r2SCAN meta-GGA run on cubic Rh in Fm3̄m, #225, biaxial tension, εxx = εyy, σzz = 0, z ⊥ (110) (remark: run without spin, though a magnetic state lies lower at the highest stress) finished: separation r(Rh–Rh) of the neighboring atoms pulled apart most when biaxially strained by 0% = 2.687 Å, separation r(Rh–Rh) of the neighboring atoms pulled apart most when biaxially strained by 0.8% = 2.709 Å, separation r(Rh–Rh) of the neighboring atoms pulled apart most when biaxially strained by 2% = 2.741 Å, separation r(Rh–Rh) of the neighboring atoms pulled apart most when biaxially strained by 4% = 2.795 Å, separation r(Rh–Rh) of the neighboring atoms pulled apart most when biaxially strained by 6% = 2.848 Å, separation r(Rh–Rh) of the neighboring atoms pulled apart most when biaxially strained by 8% = 2.902 Å